formula  symmetry  system  functional  remark  highest phonon wavenumber at q = 0 (without LO–TO splitting) [cm⁻¹]
CuAlTe2  Pm  -  HSE06+D3  doubtful; without LO-TO splitting  357
Nb3VO10  Pm  -  rVV10  without LO-TO splitting  954
ordered Ga0.6Al0.4N  I-4m2, No. 119  under 4 GPa  DFT (PBEsol)  without LO-TO splitting  794
Hg2Se2SnTe  Imm2, No. 44  -  DFT (PBEsol)  without LO-TO splitting  172